Q: What does GGA-PBE give for the (001) surface of B1 aluminum arsenide (10.5 Å film) (remark: doubtful: it includes the strain energy of another functional's geometry)?
A: The surface energy per unit area is 0.31 J/m^2.

Q: What does optB88-vdW give for the (110) surface of orthorhombic ordered Hf0.5Ti0.5Si2 (F222) (6.3 Å film) (remark: doubtful: it includes the strain energy of another functional's geometry)?
A: The surface energy per unit area is 2.26 J/m^2.

Task: estimate the EAM (force field) result for the (11-20) surface of rhombohedral W6Mo (R-3) (11.9 Å film).
Answer: surface energy per unit area 3.00 J/m^2

Q: What does GGA-PBEsol give for the (010) surface of monoclinic Si2CGe (Cm) (8.6 Å film) (remark: doubtful: it includes the strain energy of another functional's geometry)?
A: The surface energy per unit area is 1.10 J/m^2.

Task: estimate the PET-OMat-S (machine-learned potential) result for the (001) surface of B20 osmium monosilicide (4.7 Å film).
Answer: surface energy per unit area 2.40 J/m^2

Q: What does GGA-PBE give for the (010) surface of Zr2CN (C2/m) (4.9 Å film)?
A: The surface energy per unit area is 3.07 J/m^2.

Q: What does GGA-PBEsol give for the (100) surface of Cu3Sn (Pmmn) (6.5 Å film)?
A: The surface energy per unit area is 1.38 J/m^2.

Task: estimate the r2SCAN+SOC result for the (11-20) surface of trigonal NbWCN (P3m1) (7.3 Å film) (remark: doubtful: it includes the strain energy of another functional's geometry).
Answer: surface energy per unit area 3.46 J/m^2

Q: What does PET-OMat-S (machine-learned potential) give for the (110) surface of tetragonal MoGeSi (I4mm) (9.3 Å film)?
A: The surface energy per unit area is 1.69 J/m^2.

Task: estimate the GGA-PBEsol result for the (010) surface of orthorhombic HfTaSi (Ima2) (6.3 Å film).
Answer: surface energy per unit area 3.19 J/m^2

Q: What does GGA-PBEsol give for the (100) surface of tetragonal ordered Mg0.2Zn0.8S (I-4) (12.8 Å film)?
A: The surface energy per unit area is 1.00 J/m^2.

Q: What does PET-OMAD-S (machine-learned potential) give for the (010) surface of monoclinic Ca2Ge2Se3Te3 (Cm) (9.6 Å film)?
A: The surface energy per unit area is 0.27 J/m^2.

Q: What does GGA-PBEsol give for the (001) surface of rutile-type ruthenium dioxide (6.2 Å film)?
A: The surface energy per unit area is 1.97 J/m^2.

Task: estimate the MACE-MPA-0 (machine-learned potential) result for the (010) surface of monoclinic ordered Ge0.5Si0.5O2 (P2_1/c) (4.4 Å film).
Answer: surface energy per unit area 0.88 J/m^2

Task: estimate the r²SCAN result for the (10-10) surface of hexagonal magnesium sulfide (P6_3mc) (3.5 Å film) (remark: doubtful: it includes the strain energy of another functional's geometry).
Answer: surface energy per unit area 0.49 J/m^2

Task: estimate the r²SCAN result for the (100) surface of Nb2CN (Imm2) (9.0 Å film) (remark: doubtful: it includes the strain energy of another functional's geometry).
Answer: surface energy per unit area 2.82 J/m^2